Calculated properties

At the rev-vdW-DF2 level, the elementary step N₂H₄* → NH₂NH* + H* on NH-covered Mo(110) with 7.1 preadsorbed NH per nm² (1.12 nm² cell) (remark: this method missed its lab check on clean surfaces' barriers; the layer rearranges into a lower form than its reference; the layer has a lower arrangement that the search missed; the layer rearranges into a higher form than its reference, and a lower one may exist; the search may have missed a lower arrangement of the layer) shows a reverse activation energy relative to the separately adsorbed products of 1.77 eV.